{"formula": "amorphous InGaZnO₄", "case": "O atom (bonded to 2 Ga and 1 Zn; 3.91 Å from the defect) at interstitial H (charge -1; as a hydroxyl; nearest metals Ga at 2.5 Å, In at 2.7 Å, In at 2.9 Å, In at 2.9 Å and Zn at 3.0 Å)", "xc": "DFT (r2SCAN)", "remark": "such values missed their lab check; a learned potential made the glass; it may ionize in a larger cell; metals trap two of the electrons, and in HSE06 such forms are almost never as stable as charge +1; includes a lasting rearrangement of the glass", "C_Q(¹⁷O) [MHz]": 5.66, "asymmetry parameter η of the electric field gradient tensor": 0.56}